Crystal & Space group & Method & Remark & Calculated band gap [eV] & lab value \\
\hline
ordered CdAs$_{0.5}$P$_{0.5}$ & Pca2$_1$ & HSE06 & - & 0.84 & - \\
CsAlTe$_2$ & I4/mcm & r2SCAN+rVV10 & - & 2.30 & - \\
InN & P4$_2$/mnm & HSE06 & - & 0.78 & InN (phase not stated): band gap = 0.7 eV (typical value) \\
Sn$_3$As$_4$ & P-43m & HSE06 & - & 1.09 & - \\
CsHoCoSe$_3$ & Cmcm & HSE06 & 4f levels left out & 2.18 & - \\
NaBi$_3$S$_5$ & P-1 & HSEsol & - & 1.80 & - \\
La$_2$Y$_2$Hf$_3$O$_{12}$ & P-1 & HSE06 & - & 5.90 & - \\
LiLuSn & F-43m & HSE06 & - & 1.10 & - \\